Computed values

compound, case, method, GS spin multiplicity
gaseous WBr3F2, -, ωB97M-V//ωB97X-D3(BJ), 2
gaseous Ni(OH)(dmap)⁺, cation of: (1-dimethylamino-2-propoxo)(hydroxo)nickel, ωB97M-V//ωB97X-D3(BJ), 2
gaseous Ru(cyclo[C(CH2)CHCHCHCH])(MeCp), -, ωB97M-V//ωB97X-D3(BJ), 2
gaseous RuO(CH3)Cp(CO), -, ωB97M-V//ωB97X-D3(BJ), 3
gaseous Ru(cyclo[CHCHCHCHN])(Si(OH)3), -, ωB97M-V//ωB97X-D3(BJ), 1